When the reaction Hf(NEtMe)4 → HfC12H32N4(H)* (in which the surface's O-H bond parts, with what it took from the surface in brackets; Hf(NEtMe)4 = tetrakis(ethylmethylamido)hafnium) at a full inhibitor layer of butylphosphonic acid (bound by BuPO3H2 + OH* → PC4H10O3* + H2O; 3.3 per nm²), less one molecule per cell, on amorphous HfO₂ with 6.7×10¹⁴ OH/cm² (10 Pa gas pressure, 1.19 nm² cell) is calculated with transition-state theory on HSE06-D3(BJ)//r2SCAN+rVV10 (remark: not checked against measurements; from a constrained structure, not a true saddle; one patch of a glass that a learned potential made; the product can fall back, so it assumes a further step that takes 1 s; with estimated vibrations), the log10 of the net rate per site in s⁻¹ at 150 °C, for this reaction in the absence of competing ones is 1.5, the log10 of the net rate per site in s⁻¹ at 250 °C, for this reaction in the absence of competing ones is -2.1 and the log10 of the net rate per site in s⁻¹ at 350 °C, for this reaction in the absence of competing ones is -5.1.
When the reaction Mo(cht)(CO)3 → Mo(cht)(CO)2* + CO (Mo(cht)(CO)3 = tricarbonyl(cycloheptatriene)molybdenum) at a full inhibitor layer of bis(dimethylamino)dimethylsilane (bound by SiMe2(NMe2)2 + H* → SiC4H12N* + C2H7N; 1.8 per nm²) on amorphous Al₂O₃ with 7.2×10¹⁴ OH/cm² (10 Pa gas pressure, 1.11 nm² cell) is calculated with transition-state theory on ωB97M-V//r2SCAN+rVV10 (remark: not checked against measurements; from a constrained structure, not a true saddle; one patch of a glass that a learned potential made; the constraint may raise the top; the slab has a lower form; with estimated vibrations), the log10 of the net rate per site in s⁻¹ at 150 °C, for this reaction in the absence of competing ones is -19.1, the log10 of the net rate per site in s⁻¹ at 250 °C, for this reaction in the absence of competing ones is -15.9 and the log10 of the net rate per site in s⁻¹ at 350 °C, for this reaction in the absence of competing ones is -13.7.
We ran transition-state theory on optB88-vdW//r2SCAN+rVV10 on the reaction O-H* + MoO2Cl2 → O-MoO2Cl* + HCl at a full inhibitor layer of pinacolborane (bound by HBpin + H* → BC6H12O2* + H2; 2.8 per nm²) on amorphous SiO₂ with 4.1×10¹⁴ OH/cm² (10 Pa gas pressure, 1.45 nm² cell) (remark: not checked against measurements; one patch of a glass that a learned potential made; the reference layer relaxed to a lower form; the slab has a lower form; with estimated vibrations) and found that its log10 of the net rate per site in s⁻¹ at 250 °C, for this reaction in the absence of competing ones is -12.3, its log10 of the net rate per site in s⁻¹ at 400 °C, for this reaction in the absence of competing ones is -9.6 and its log10 of the net rate per site in s⁻¹ at 550 °C, for this reaction in the absence of competing ones is -7.8.
We ran transition-state theory on optB88-vdW//r2SCAN+rVV10 on the reaction N-[C3H7Cl2Si]* + MoO2Cl2 → N-MoOCl2(O[C3H7Cl2Si])* at a full inhibitor layer of trichloro(propyl)silane (bound by Si(nPr)Cl3 + H* → SiC3H7Cl2* + HCl; 2.6 per nm²), less one molecule per cell, on amorphous Si₃N₄ surface with 4.3 NH₂ nm⁻² and 4.3 NH nm⁻² (10 Pa gas pressure, 1.16 nm² cell) (remark: not checked against measurements; an unconfirmed saddle; its edge-sharing tetrahedra may be unusually reactive; one patch of a glass that a learned potential made; the product can fall back, so it assumes a further step that takes 1 s; the slab has a lower form; with estimated vibrations) and found that its log10 of the net rate per site in s⁻¹ at 250 °C, for this reaction in the absence of competing ones is -14.7, its log10 of the net rate per site in s⁻¹ at 400 °C, for this reaction in the absence of competing ones is -11.6 and its log10 of the net rate per site in s⁻¹ at 550 °C, for this reaction in the absence of competing ones is -11.3.
We ran transition-state theory on optB88-vdW//r2SCAN+rVV10 on the reaction Mo(NtBu)2(NMe2)2 → Mo(NtBu)2(NMe2)* + NMe2* (Mo(NtBu)2(NMe2)2 = bis(tert-butylimido)bis(dimethylamido)molybdenum) at a full inhibitor layer of butanethiol (bound by BuSH → C4H9* + S* + ½ H2; 2.7 per nm²), less one molecule per cell, on bare W(110) (1.48 nm² cell, gas at 10 Pa) (remark: not checked against measurements; the product can fall back, so it assumes a further step that takes 1 s; with estimated vibrations) and found that its log10 of the net rate per site in s⁻¹ at 150 °C, for this reaction in the absence of competing ones is -9.5, its log10 of the net rate per site in s⁻¹ at 250 °C, for this reaction in the absence of competing ones is -11.4 and its log10 of the net rate per site in s⁻¹ at 350 °C, for this reaction in the absence of competing ones is -12.7.
When the reaction O-H* + MoCl5 → O-MoCl4* + HCl on TiN(111) capped by 1 ML O in the next-layer N positions, with one in three O bearing H (10 Pa gas pressure, 0.93 nm² cell) is calculated with transition-state theory on rev-vdW-DF2//r2SCAN+rVV10 (remark: this method missed its lab check on sticking probabilities; includes a rearrangement of the surface; the saddle may be that of another motion), the log10 of the net rate per site in s⁻¹ at 150 °C, for this reaction in the absence of competing ones is 4.1, the log10 of the net rate per site in s⁻¹ at 250 °C, for this reaction in the absence of competing ones is 4.1, the log10 of the net rate per site in s⁻¹ at 350 °C, for this reaction in the absence of competing ones is 4.1 and the log10 of the net rate per site in s⁻¹ at 450 °C, for this reaction in the absence of competing ones is 4.1.
We ran transition-state theory on r2SCAN+rVV10 on the reaction HfI4 → HfI3* + I* at a full inhibitor layer of acetylacetone (enol) (bound by Hacac → C5H7O2* + ½ H2; 2.5 per nm²), less one molecule per cell, on bare Ru(0001) (1.57 nm² cell, gas at 10 Pa) (remark: not checked against measurements; from a constrained structure, not a true saddle; the inhibitors move aside, over an unknown barrier; with estimated vibrations) and found that its log10 of the net rate per site in s⁻¹ at 150 °C, for this reaction in the absence of competing ones is 4.0, its log10 of the net rate per site in s⁻¹ at 250 °C, for this reaction in the absence of competing ones is 3.9 and its log10 of the net rate per site in s⁻¹ at 350 °C, for this reaction in the absence of competing ones is 3.9.
When the reaction GaMe3 → GaMe2* + Me* (GaMe3 = trimethylgallium) at a full inhibitor layer of (dimethylamino)trimethylsilane (bound by SiMe3(NMe2) → SiC5H14N* + ½ H2; 2.0 per nm²) on clean molybdenum (110) surface (10 Pa gas pressure, 1.54 nm² cell) is calculated with transition-state theory on rev-vdW-DF2//r2SCAN+rVV10 (remark: not checked against measurements; from a constrained structure, not a true saddle; the inhibitors move aside, over an unknown barrier; the product can fall back, so it assumes a further step that takes 1 s; the top may be a constrained point on the way into the layer; with estimated vibrations), the log10 of the net rate per site in s⁻¹ at 150 °C, for this reaction in the absence of competing ones is 1.2, the log10 of the net rate per site in s⁻¹ at 250 °C, for this reaction in the absence of competing ones is 0.8 and the log10 of the net rate per site in s⁻¹ at 350 °C, for this reaction in the absence of competing ones is -1.2.